DFT results

According to rev-vdW-DF2, CC(O)CO on Ir(100) has a smallest bond length between C of the adsorbate and Ir of the surface of 2.06 angstrom, a longest intra-adsorbate C-C bond length of 1.61 angstrom and a largest C-O bond length inside the adsorbate of 1.20 angstrom.